At the RPBE on rescaled r²SCAN geometries level, a free-standing 0.48 nm diameter [110] nanowire of Ag (Fm-3m) (3 atoms per repeat) shows a density of states at the Fermi level of 0.603 states/(eV atom).

At the r²SCAN on PBEsol geometries level, anti-site disordering in Al2Au (Fm-3m) (chemical long-range order 0.74 on a scale from 0 for random to 1 for ordered) shows a density of states at the Fermi level of 0.29 states/(eV atom) and an energy above the perfect crystal of 0.146 eV/atom.

According to DFT (PBEsol), nitrogen atoms inserted at random interstitial positions in Ti (P63/mmc) (defect-to-lattice-site ratio 12.0:100) has a density of states at the Fermi level of 0.77 states/(eV atom).

At the r2SCAN meta-GGA level, an isolated [100] nanowire with a diameter of 0.8 nm, made of Al3Sc (Pm-3m) (12-atom Al9Sc3 repeat unit) (remark: another spin state competes) shows a density of states at the Fermi level of 0.704 states/(eV atom).

At the RPBE on rescaled r²SCAN geometries level, a free-standing (100) slab, 0.72 nm thick, of Cu (Fm-3m) (thickness: 4 atomic layers, adsorbate: Cl (ordered, top side only), coverage: 7.8 atoms/nm²) shows a density of states at the Fermi level (per atom of the conductor) of 0.347 states/(eV atom).

At the LDA on PBEsol geometries level, amorphous-phase Rh65C35 (prepared by the melt-quenching technique) (remark: some light atoms bonded to each other; a learned potential made the glass) shows a density of states at the Fermi level of 0.68 states/(eV atom).

According to r²SCAN on PBEsol geometries, a random distribution of Cu on the Ru sublattice of AlRu (Pm-3m) (12% of Ru sites, equivalent to 6.1 per 100 total lattice sites) has a density of states at the Fermi level of 0.60 states/(eV atom).

According to LDA on PBEsol geometries, hydrogen atoms inserted at random interstitial positions in AlRh (Pm-3m) (defect-to-lattice-site ratio 11.8:100) has a density of states at the Fermi level of 0.37 states/(eV atom).